First-principles data

Compound; Symmetry; Functional; Remark; Result
NiRuZnGa; Pmmm, orthorhombic; DFT-r2SCAN; metallic, and in good metals electrons carry most of the heat; "bulk/shear modulus ratio 2.11; longitudinal sound velocity 5.76 km/s; shear wave velocity 3.10 km/s; mean acoustic wave velocity 3.46 km/s; Debye temperature θ_D 443 K; minimum lattice thermal conductivity 1.2 W/(m K)"
C24H32N8O6S2; P-1, triclinic; r2SCAN+rVV10; -; m_e* 19.00 m₀